Computed values

AuHO2 (space group Pmn21), sheet, 3 layers by rVV10 → cleavage energy 0.47 J/m^2
tetragonal PtNiSi (space group I-4m2) by r2SCAN (remark: doubtful: it includes the strain energy of another functional's geometry) → formation energy from the elements -0.62 eV/atom
monoclinic In2Ga3AlSbAs5 (space group Cm) by vdW-DF (remark: doubtful: it includes the strain energy of another functional's geometry) → formation energy from the elements -0.23 eV/atom
monoclinic Hf3CN2 (space group C2/c), fluorine substitutional on nitrogen (site 1 of 2), 1 in every 12 substituted by SevenNet-l3i5 (machine-learned potential) → energy of substitution 0.22 eV